Relaxed structures from a DFT study of Ni(Me-amd) adsorbed on Si-terminated NiSi2(111) precovered with 15.6 Si per nm²

They can include metastable forms and reference structures, such as a clean host or a free molecule. Learned potentials proposed many of the starting structures, and made any amorphous part.

A slab (C4H9N2Ni37Si90), relaxed in rev-vdW-DF2 with the first 54 atoms held:
142
Lattice="11.5344 0 0 -5.7672 9.9891 0 0 0 32.5" pbc="T T F"
Si 0 2.22 6
Si 3.845 2.22 6
Si 7.69 2.22 6
Si -1.922 5.55 6
Si 1.922 5.55 6
Si 5.767 5.55 6
Si -3.845 8.879 6
Si 0 8.879 6
Si 3.845 8.879 6
Ni 1.922 1.11 6.785
Ni 5.767 1.11 6.785
Ni 9.612 1.11 6.785
Ni 0 4.44 6.785
Ni 3.845 4.44 6.785
Ni 7.69 4.44 6.785
Ni -1.922 7.769 6.785
Ni 1.922 7.769 6.785
Ni 5.767 7.769 6.785
Si 0 0 7.57
Si 3.845 0 7.57
Si 7.69 0 7.57
Si -1.922 3.33 7.57
Si 1.922 3.33 7.57
Si 5.767 3.33 7.57
Si -3.845 6.659 7.57
Si 0 6.659 7.57
Si 3.845 6.659 7.57
Si 1.922 1.11 9.139
Si 5.767 1.11 9.139
Si 9.612 1.11 9.139
Si 0 4.44 9.139
Si 3.845 4.44 9.139
Si 7.69 4.44 9.139
Si -1.922 7.769 9.139
Si 1.922 7.769 9.139
Si 5.767 7.769 9.139
Ni 0 0 9.924
Ni 3.845 0 9.924
Ni 7.69 0 9.924
Ni -1.922 3.33 9.924
Ni 1.922 3.33 9.924
Ni 5.767 3.33 9.924
Ni -3.845 6.659 9.924
Ni 0 6.659 9.924
Ni 3.845 6.659 9.924
Si 0 2.22 10.709
Si 3.845 2.22 10.709
Si 7.69 2.22 10.709
Si -1.922 5.55 10.709
Si 1.922 5.55 10.709
Si 5.767 5.55 10.709
Si -3.845 8.879 10.709
Si 0 8.879 10.709
Si 3.845 8.879 10.709
Si -1.898 3.295 12.275
Si 1.948 3.318 12.279
Si 5.792 3.318 12.28
Si -3.83 6.643 12.273
Si 0.028 6.643 12.273
Si 3.867 6.65 12.279
Si -5.755 9.983 12.274
Si -1.9 9.987 12.277
Si 1.956 9.984 12.274
Ni -1.902 5.513 13.031
Ni 0.033 2.205 13.086
Ni 3.872 2.211 13.087
Ni 7.709 2.205 13.085
Ni 1.942 5.541 13.071
Ni 5.791 5.539 13.072
Ni -3.837 8.876 13.055
Ni 0.038 8.879 13.057
Ni 3.865 8.867 13.082
Si -1.9 7.747 13.726
Si 1.949 1.099 13.882
Si 5.794 1.101 13.881
Si 9.639 1.097 13.883
Si 0.025 4.424 13.861
Si 3.866 4.438 13.87
Si 7.712 4.424 13.863
Si 1.95 7.757 13.876
Si 5.784 7.757 13.875
Si 0.052 2.188 15.447
Si 3.888 2.219 15.438
Si 7.729 2.188 15.445
Si -1.884 5.48 15.361
Si 1.962 5.532 15.424
Si 5.803 5.527 15.427
Si -3.821 8.869 15.389
Si 0.058 8.876 15.39
Si 3.883 8.862 15.443
Ni -1.875 7.699 16.002
Ni 0.037 4.42 16.232
Ni 3.883 4.435 16.235
Ni 7.743 4.416 16.233
Ni 1.993 1.072 16.286
Ni 5.802 1.08 16.283
Ni 9.664 1.085 16.255
Ni 1.955 7.743 16.255
Ni 5.816 7.739 16.254
Si -3.777 6.645 16.918
Si 0.017 6.647 16.93
Si -1.868 9.936 16.879
Si -1.877 3.305 16.983
Si 1.965 3.315 16.983
Si 5.806 3.317 16.979
Si 3.883 6.646 17.002
Si -5.717 9.963 17.001
Si 1.969 9.967 17.001
Si -1.906 7.924 18.245
Si -0.046 4.51 18.639
Si 7.724 4.496 18.639
Si 1.974 1.118 18.73
Si 5.694 1.104 18.732
Si 9.602 1.171 18.667
Si 3.836 4.501 18.654
Si 1.911 7.799 18.681
Si 5.753 7.801 18.68
Si 1.877 3.397 19.529
Si 5.8 3.387 19.528
Si -3.774 6.743 19.52
Si -0.007 0.045 19.595
Si 7.687 0.042 19.597
Si -0.073 6.741 19.554
Si 3.837 6.705 19.635
Si -1.922 3.384 19.651
Si 3.831 0.057 19.916
Ni -1.936 7.811 20.367
H 3.822 2.567 21.295
N 3.83 0.514 21.697
C 3.837 1.9 22.164
N -1.935 8.247 22.214
H -1.951 6.201 22.61
C -1.933 9.497 22.622
H 4.745 2.136 22.742
H 2.947 2.134 22.771
C -1.932 7.141 23.171
H -1.022 7.142 23.795
H -2.819 7.161 23.826
C -1.925 9.875 24.076
H 2.947 0.476 24.325
H 4.715 0.515 24.306
H -1.898 8.997 24.725

A slab (C4H9N2Ni37Si90), relaxed in rev-vdW-DF2 with the first 54 atoms held:
142
Lattice="11.5344 0 0 -5.7672 9.9891 0 0 0 32.5" pbc="T T F"
Si 0 2.22 6
Si 3.845 2.22 6
Si 7.69 2.22 6
Si -1.922 5.55 6
Si 1.922 5.55 6
Si 5.767 5.55 6
Si -3.845 8.879 6
Si 0 8.879 6
Si 3.845 8.879 6
Ni 1.922 1.11 6.785
Ni 5.767 1.11 6.785
Ni 9.612 1.11 6.785
Ni 0 4.44 6.785
Ni 3.845 4.44 6.785
Ni 7.69 4.44 6.785
Ni -1.922 7.769 6.785
Ni 1.922 7.769 6.785
Ni 5.767 7.769 6.785
Si 0 0 7.57
Si 3.845 0 7.57
Si 7.69 0 7.57
Si -1.922 3.33 7.57
Si 1.922 3.33 7.57
Si 5.767 3.33 7.57
Si -3.845 6.659 7.57
Si 0 6.659 7.57
Si 3.845 6.659 7.57
Si 1.922 1.11 9.139
Si 5.767 1.11 9.139
Si 9.612 1.11 9.139
Si 0 4.44 9.139
Si 3.845 4.44 9.139
Si 7.69 4.44 9.139
Si -1.922 7.769 9.139
Si 1.922 7.769 9.139
Si 5.767 7.769 9.139
Ni 0 0 9.924
Ni 3.845 0 9.924
Ni 7.69 0 9.924
Ni -1.922 3.33 9.924
Ni 1.922 3.33 9.924
Ni 5.767 3.33 9.924
Ni -3.845 6.659 9.924
Ni 0 6.659 9.924
Ni 3.845 6.659 9.924
Si 0 2.22 10.709
Si 3.845 2.22 10.709
Si 7.69 2.22 10.709
Si -1.922 5.55 10.709
Si 1.922 5.55 10.709
Si 5.767 5.55 10.709
Si -3.845 8.879 10.709
Si 0 8.879 10.709
Si 3.845 8.879 10.709
Si -1.895 3.299 12.262
Si 1.95 3.318 12.284
Si 5.794 3.315 12.289
Si -3.83 6.639 12.28
Si 0.031 6.64 12.279
Si 3.869 6.647 12.289
Si -5.754 9.982 12.262
Si -1.901 9.986 12.276
Si 1.96 9.982 12.261
Ni 0.049 8.886 13.047
Ni 0.017 2.199 13.059
Ni 3.873 2.2 13.093
Ni 7.73 2.193 13.062
Ni -1.899 5.499 13.058
Ni 1.939 5.54 13.099
Ni 5.796 5.534 13.098
Ni -3.847 8.882 13.053
Ni 3.866 8.883 13.064
Si -1.898 7.755 13.661
Si 1.933 1.111 13.872
Si 5.813 1.108 13.871
Si 9.647 1.098 13.902
Si 0.031 4.397 13.876
Si 3.868 4.425 13.893
Si 7.711 4.397 13.869
Si 1.964 7.766 13.865
Si 5.77 7.764 13.86
Si 0.038 2.189 15.416
Si 7.753 2.179 15.419
Si -1.875 5.473 15.402
Si -3.838 8.882 15.395
Si 0.076 8.879 15.389
Si 3.879 8.88 15.42
Si 3.89 2.187 15.456
Si 1.953 5.53 15.46
Si 5.818 5.53 15.464
Ni -1.867 7.741 15.889
Ni 5.846 1.085 16.245
Ni 7.74 4.373 16.237
Ni 1.973 7.772 16.239
Ni 5.779 7.768 16.225
Ni 1.951 1.105 16.256
Ni 9.672 1.089 16.3
Ni 0.05 4.378 16.264
Ni 3.887 4.413 16.26
Si -3.711 6.684 16.741
Si -0.038 6.676 16.765
Si -1.875 9.861 16.757
Si -1.876 3.315 17.034
Si 1.974 3.307 17.035
Si 5.807 3.3 17.003
Si 3.877 6.638 16.989
Si -5.705 9.959 17.027
Si 1.983 9.972 17.028
Si 1.855 1.142 18.713
Si 5.846 1.077 18.664
Si 9.684 1.139 18.698
Si 0.004 4.316 18.719
Si 7.676 4.274 18.695
Si 3.816 4.421 18.685
Si 5.624 7.824 18.682
Si 1.903 7.853 18.653
Si 7.646 6.623 19.054
Si -0.116 6.658 19.091
Si -1.926 9.852 19.076
Si 7.787 0.061 19.634
Si 3.752 6.671 19.635
Si 11.523 0.002 19.729
Si 1.926 3.306 19.727
Si 5.735 3.254 19.676
Si 9.621 3.284 19.745
Si -2.042 7.688 20.031
Ni 0.023 8.807 20.04
H 7.645 6.397 21.715
N -2.218 7.658 21.817
N -0.193 8.768 22.001
H 1.777 9.421 22.274
C -3.367 7.013 22.459
C -1.263 8.274 22.582
H -4.092 7.748 22.847
C 0.846 9.356 22.85
H 6.347 0.393 23.162
H -3.05 6.345 23.272
H 1.045 8.749 23.747
C -1.491 8.361 24.068
H -2.558 8.438 24.303
H -0.984 9.234 24.491
H -1.102 7.465 24.578

A slab (C4H9N2Ni37Si90), relaxed in rev-vdW-DF2 with the first 54 atoms held:
142
Lattice="11.5344 0 0 -5.7672 9.9891 0 0 0 32.5" pbc="T T F"
Si 0 2.22 6
Si 3.845 2.22 6
Si 7.69 2.22 6
Si -1.922 5.55 6
Si 1.922 5.55 6
Si 5.767 5.55 6
Si -3.845 8.879 6
Si 0 8.879 6
Si 3.845 8.879 6
Ni 1.922 1.11 6.785
Ni 5.767 1.11 6.785
Ni 9.612 1.11 6.785
Ni 0 4.44 6.785
Ni 3.845 4.44 6.785
Ni 7.69 4.44 6.785
Ni -1.922 7.769 6.785
Ni 1.922 7.769 6.785
Ni 5.767 7.769 6.785
Si 0 0 7.57
Si 3.845 0 7.57
Si 7.69 0 7.57
Si -1.922 3.33 7.57
Si 1.922 3.33 7.57
Si 5.767 3.33 7.57
Si -3.845 6.659 7.57
Si 0 6.659 7.57
Si 3.845 6.659 7.57
Si 1.922 1.11 9.139
Si 5.767 1.11 9.139
Si 9.612 1.11 9.139
Si 0 4.44 9.139
Si 3.845 4.44 9.139
Si 7.69 4.44 9.139
Si -1.922 7.769 9.139
Si 1.922 7.769 9.139
Si 5.767 7.769 9.139
Ni 0 0 9.924
Ni 3.845 0 9.924
Ni 7.69 0 9.924
Ni -1.922 3.33 9.924
Ni 1.922 3.33 9.924
Ni 5.767 3.33 9.924
Ni -3.845 6.659 9.924
Ni 0 6.659 9.924
Ni 3.845 6.659 9.924
Si 0 2.22 10.709
Si 3.845 2.22 10.709
Si 7.69 2.22 10.709
Si -1.922 5.55 10.709
Si 1.922 5.55 10.709
Si 5.767 5.55 10.709
Si -3.845 8.879 10.709
Si 0 8.879 10.709
Si 3.845 8.879 10.709
Si -1.899 3.315 12.27
Si 1.946 3.318 12.274
Si 5.79 3.311 12.281
Si -3.823 6.642 12.279
Si 0.021 6.642 12.273
Si 3.867 6.645 12.279
Si -5.74 9.982 12.28
Si -1.903 9.973 12.275
Si 1.949 9.973 12.275
Ni 0.023 2.221 13.064
Ni 3.862 2.2 13.069
Ni 7.719 2.201 13.064
Ni -1.897 5.528 13.071
Ni 1.938 5.535 13.078
Ni 5.788 5.531 13.07
Ni -3.818 8.861 13.073
Ni 0.021 8.862 13.062
Ni 3.871 8.868 13.064
Si 5.793 1.095 13.839
Si -1.897 7.747 13.847
Si 1.95 7.759 13.837
Si 1.935 1.096 13.86
Si 9.645 1.099 13.861
Si 0.021 4.426 13.885
Si 3.866 4.421 13.857
Si 7.71 4.42 13.856
Si 5.791 7.752 13.859
Si 0.037 2.221 15.417
Si 3.876 2.185 15.418
Si 7.733 2.183 15.414
Si -1.889 5.508 15.417
Si 1.956 5.525 15.423
Si 5.8 5.522 15.426
Si 0.041 8.841 15.4
Si -3.802 8.855 15.423
Si 3.891 8.864 15.414
Ni 1.941 1.094 16.226
Ni 5.817 1.06 16.187
Ni 9.676 1.094 16.226
Ni 3.884 4.403 16.211
Ni 7.727 4.399 16.212
Ni -1.863 7.722 16.213
Ni 5.817 7.749 16.222
Ni 1.977 7.759 16.198
Ni 0.041 4.434 16.301
Si 5.804 3.282 16.936
Si 3.888 6.63 16.945
Si 0.064 6.654 16.894
Si -1.895 9.962 16.888
Si 1.984 9.968 16.937
Si -1.898 3.308 16.984
Si 1.973 3.304 16.982
Si -3.807 6.62 16.959
Si -5.729 9.95 16.974
Si 5.741 1.013 18.564
Si 1.774 1.097 18.642
Si 9.634 1.091 18.618
Si 3.784 4.389 18.635
Si 7.625 4.391 18.635
Si -1.891 7.681 18.621
Si 1.713 7.682 18.628
Si 5.696 7.766 18.643
Si -0.061 4.402 18.687
Si -2.025 9.944 19.353
Si 5.711 3.22 19.532
Si 3.72 6.641 19.507
Si 7.652 6.631 19.539
Si 1.948 9.943 19.468
Si 1.875 3.277 19.601
Si 9.54 3.26 19.588
Si 5.698 9.946 19.687
Si -0.107 6.515 19.784
Ni -0.045 8.808 19.89
H 0.014 4.234 21.47
N -0.195 6.316 21.587
N -0.169 8.617 21.817
H 5.736 0.707 21.984
C -0.204 4.998 22.225
C -0.251 7.435 22.377
C -0.219 9.831 22.63
H -1.187 4.76 22.663
H 0.572 4.921 23.002
H -1.211 9.971 23.094
H 0.551 9.829 23.42
C -0.403 7.245 23.861
H -1.194 6.514 24.079
H 0.53 6.856 24.298
H -0.651 8.183 24.363

A slab (C4H9N2Ni37Si90), relaxed in rev-vdW-DF2 with the first 54 atoms held:
142
Lattice="11.5344 0 0 -5.7672 9.9891 0 0 0 32.5" pbc="T T F"
Si 0 2.22 6
Si 3.845 2.22 6
Si 7.69 2.22 6
Si -1.922 5.55 6
Si 1.922 5.55 6
Si 5.767 5.55 6
Si -3.845 8.879 6
Si 0 8.879 6
Si 3.845 8.879 6
Ni 1.922 1.11 6.785
Ni 5.767 1.11 6.785
Ni 9.612 1.11 6.785
Ni 0 4.44 6.785
Ni 3.845 4.44 6.785
Ni 7.69 4.44 6.785
Ni -1.922 7.769 6.785
Ni 1.922 7.769 6.785
Ni 5.767 7.769 6.785
Si 0 0 7.57
Si 3.845 0 7.57
Si 7.69 0 7.57
Si -1.922 3.33 7.57
Si 1.922 3.33 7.57
Si 5.767 3.33 7.57
Si -3.845 6.659 7.57
Si 0 6.659 7.57
Si 3.845 6.659 7.57
Si 1.922 1.11 9.139
Si 5.767 1.11 9.139
Si 9.612 1.11 9.139
Si 0 4.44 9.139
Si 3.845 4.44 9.139
Si 7.69 4.44 9.139
Si -1.922 7.769 9.139
Si 1.922 7.769 9.139
Si 5.767 7.769 9.139
Ni 0 0 9.924
Ni 3.845 0 9.924
Ni 7.69 0 9.924
Ni -1.922 3.33 9.924
Ni 1.922 3.33 9.924
Ni 5.767 3.33 9.924
Ni -3.845 6.659 9.924
Ni 0 6.659 9.924
Ni 3.845 6.659 9.924
Si 0 2.22 10.709
Si 3.845 2.22 10.709
Si 7.69 2.22 10.709
Si -1.922 5.55 10.709
Si 1.922 5.55 10.709
Si 5.767 5.55 10.709
Si -3.845 8.879 10.709
Si 0 8.879 10.709
Si 3.845 8.879 10.709
Si -1.895 3.313 12.286
Si 1.951 3.326 12.283
Si 5.788 3.3 12.274
Si 3.865 6.649 12.266
Si -3.816 6.651 12.281
Si 0.026 6.652 12.27
Si -5.734 9.988 12.28
Si -1.89 9.987 12.282
Si 1.936 9.951 12.276
Ni 7.709 2.172 13.043
Ni 5.775 5.526 13.041
Ni 0.031 2.216 13.085
Ni 3.873 2.222 13.093
Ni -1.883 5.55 13.069
Ni 1.952 5.554 13.059
Ni -3.805 8.878 13.065
Ni 0.011 8.853 13.102
Ni 3.877 8.867 13.056
Si 7.714 4.413 13.733
Si 5.804 7.75 13.79
Si 1.956 1.106 13.887
Si 5.784 1.085 13.885
Si 9.64 1.092 13.853
Si 0.041 4.443 13.868
Si 3.857 4.442 13.881
Si -1.906 7.754 13.922
Si 1.952 7.766 13.879
Si 7.714 2.132 15.394
Si 0.037 2.227 15.444
Si -1.886 5.531 15.429
Si 5.82 5.493 15.379
Si 1.961 5.557 15.413
Si -3.774 8.882 15.419
Si 3.895 8.855 15.392
Si 3.896 2.231 15.457
Si 0.008 8.836 15.468
Ni 7.735 4.336 15.983
Ni 5.855 7.703 16.095
Ni 9.657 1.06 16.222
Ni 0.064 4.439 16.228
Ni 1.972 1.113 16.262
Ni 5.784 1.051 16.266
Ni 3.87 4.458 16.263
Ni 1.991 7.759 16.251
Ni -1.945 7.707 16.358
Si -1.912 3.329 16.895
Si 5.849 3.326 16.891
Si -5.716 9.954 16.91
Si 1.966 3.339 17.004
Si 7.719 6.461 17.002
Si 0.047 6.656 16.988
Si 3.916 6.673 16.974
Si -1.902 9.966 17.049
Si 1.963 9.987 16.991
Si 5.885 7.81 18.322
Si 9.601 1.285 18.635
Si 0.07 4.623 18.647
Si 1.988 1.306 18.698
Si 5.822 1.259 18.678
Si 3.811 4.655 18.704
Si 1.997 7.972 18.66
Si -1.947 7.969 18.781
Si 7.726 5.018 19.04
Si 5.848 3.588 19.329
Si 0.016 0.151 19.446
Si -1.937 3.579 19.374
Si 0.073 6.877 19.529
Si 3.928 6.9 19.612
Si 3.914 0.235 19.701
Si 7.738 0.185 19.677
Si 1.943 3.522 19.675
Si -3.768 7.096 20.153
Ni 5.76 8.084 20.434
H -1.664 5.95 21.642
N -3.338 7.172 21.919
N 6.138 8.138 22.299
C -2.107 6.573 22.431
H 4.223 8.908 22.592
H -1.358 7.334 22.711
C -4.239 7.736 22.775
C 5.141 8.754 23.172
H -2.303 5.92 23.296
H 5.473 9.741 23.538
H 4.896 8.113 24.035
C -3.865 7.865 24.225
H -2.822 8.19 24.328
H -3.96 6.895 24.74
H -4.506 8.586 24.74
